Simulation summary

HSE12s predicts that Te_Mg in bridgmanite (MgO₃Si) in #62 (1/8 substitution) has a calculated largest spacing between adjacent energy levels near the Fermi level of 3.430 eV and a calculated occupied-unoccupied gap of 3.430 eV. Experiment gives undoped MgO3Si (enstatite, Pbca) a band gap of 8.8 eV (300 K, normal-incidence specular reflectance).